Crystal	Symmetry	Method	Result
trigonal CaScAg2Pb2	#164	PET-OMat-S (machine-learned potential)	lowest optical phonon at the zone centre (negative if imaginary) 46.01 cm⁻¹
Be5Se2Te3	I-4m2	r²SCAN	hole mass (harmonic mean over directions) 0.340 m_e
trigonal GaAl2BP4	#156	optB88-vdW	volume 19 Å³ per atom
hexagonal Mn5Rh	#189	r²SCAN	volume 11 Å³ per atom